Computed values

[LDA] FeNb2V3 in R-3m, No. 166, biaxially strained by -3% in the (0001) plane: theoretical band gap = 0.00 eV
[LDA] FeSn2 in Fmmm (remark: doubtful: it includes the strain energy of another functional's geometry): ΔEf = 0.06 eV atom⁻¹
[HSE06] GeSc in P2_1/m, No. 11: V/N = 19.0 A^3/atom
[rev-vdW-DF2] Se2Te in R-3m, No. 166 (remark: without LO-TO splitting): highest Γ-point phonon frequency = 214 1/cm
[r2SCAN] Al2In2NSb3 in P3m1, No. 156: lowest q = 0 optical phonon frequency ν_opt (minus sign if imaginary) = 31.13 1/cm
[r2SCAN] SiGe in P-6m2, +1% biaxial strain in the (0001) plane: unit-cell edge length a = 3.945 angstrom, c-axis length = 6.437 angstrom, crystal density = 3.857 g/cm³, mean nearest-neighbour (NN) spacing = 2.390 angstrom, minimum first-shell distance around Ge = 2.414 angstrom, maximum distance from Ge to its first-shell neighbors = 2.471 angstrom
[r2SCAN-L] Co4HfZr in F-43m, No. 216: ΔEf = -0.28 eV atom⁻¹
[HSE06] SnZnZr6 in Pm-3, No. 200: theoretical band gap = 0.00 eV
[PBEsol] AsHfPTa in P-6m2, No. 187: V/N = 17.4 A^3/atom
[r2SCAN+rVV10] Al3InP4 in R3m, No. 160: theoretical band gap = 1.43 eV
[PBEsol] CsSiS3 in P-1, on the lattice of CsSiSe3: lowest q = 0 optical phonon frequency ν_opt (minus sign if imaginary) = 18.23 1/cm
[r2SCAN] Sr2Mg2HfScPt4 in C222: DOS within ~0.2 eV of EF = 0.461 states/eV per atom
[N12] AsLa2S in P4/mmm, No. 123: lowest q = 0 optical phonon frequency ν_opt (minus sign if imaginary) = 98.81 1/cm
[r2SCAN] AlC2SeTi4 in P-6m2, No. 187: V/N = 13.7 A^3/atom
[MACE-MPA-0 (machine-learned potential)] Pb2S3Zn in Immm, No. 71: lowest q = 0 optical phonon frequency ν_opt (minus sign if imaginary) = -142.4 1/cm
[LAK] antiperovskite AlCLa3: V/N = 29.4 A^3/atom